Calculated properties

According to HSE, Li3Ti3Ir3SnSi2 in Imm2, #44 (remark: without LO-TO splitting) has a highest phonon wavenumber at q = 0 (without LO–TO splitting) of 501 cm-1.